Simulation summary

Q: What does PBE give for 3C-GaP (cell parameters taken from AlP)?
A: The theoretical bandgap is 1.62 eV.
Experimentally, GaP (F-43m) has a band gap of 2.24 eV (p-type).

Q: What does PBE+D3(BJ) give for ordered Mg0.5Zn0.5O in I-42d?
A: The bulk modulus K is 135 GPa.

Q: What does r2SCAN+D3(BJ)-ATM give for Pt2Si2Y in I4/mmm (remark: doubtful: it includes the strain energy of another functional's geometry)?
A: The ΔH_f is -1.12 eV/atom.

Task: estimate the GW (G₀W₀@PBE) result for Ga3P2As in P3m1.
Answer: theoretical smallest direct gap 1.806 eV

Q: What does PBEsol give for GeSi3O8 in Cmmm (+1.6% biaxial strain in the (001) plane)?
A: The a-axis length is 6.082 angstrom, the lattice constant b is 6.130 angstrom, the cell length c is 5.429 angstrom, the mass density is 4.674 g/cc, the average nearest-neighbour interatomic distance is 1.780 angstrom and the shortest Si–X distance (X in the first shell) is 1.763 angstrom.

Q: What does MACE-MPA-0 (machine-learned potential) give for Cd2IrO6Sr in Fm-3m (remark: without LO-TO splitting)?
A: The highest Γ-point phonon frequency is 767 cm-1.

Q: What does SevenNet-l3i5 (machine-learned potential) give for CrN2W in P-3m1 (-1% [0001] uniaxial strain)?
A: The V/N is 9.1 A^3/atom.

Q: What does PBE give for CoTe in P63/mmc (-0.75% equibiaxial strain in (0001))?
A: The total density of states (TDOS) at E_F is 0.835 states/eV per atom, the E_strain is 1.284 meV per atom and the avg. in-plane stress (+ = tension) is -1.623 GPa.